First-principles data

Q: What does rev-vdW-DF2 give for GeMgO4Sn2 [Cm] (at 0.5 GPa)?
A: The m_e* is 2.52 m₀.

Q: What does r2SCAN give for a sheet of ordered GaSe0.25S0.75 (uniaxially strained in-plane by -0.8%, normal to a shortest lattice vector)?
A: The m_e* is 0.26 m₀.

Task: estimate the PBE+D4 result for Hg3S2Se [C2].
Answer: m_e* 0.72 m₀

Task: estimate the PBEsol result for NaSbTe2 [R-3m] (+3.6% [0001] uniaxial strain).
Answer: m_e* 0.13 m₀

Q: What does PBEsol give for Ba8H2OSb4 [I4/mmm] (ε_biax = -2.4% in the (001) plane)?
A: The m_e* is 0.13 m₀.

Q: What does PBE give for ordered Ta0.5Nb0.5N [C2] (-1.2% [100] uniaxial strain) (remark: doubtful)?
A: The m_e* is 0.48 m₀.

Q: What does LAK give for ordered SnHf0.5Ti0.5O3 [Amm2] (+1.2% [001] uniaxial strain) (remark: doubtful)?
A: The m_e* is 1.29 m₀.

Q: What does TPSS give for cubic BaO3Ti?
A: The m_e* is 0.59 m₀.
In the lab, BaO3Ti (phase not stated) shows an electron mass of 10 m_e (smallest effective mass, slightly oxygen-deficient).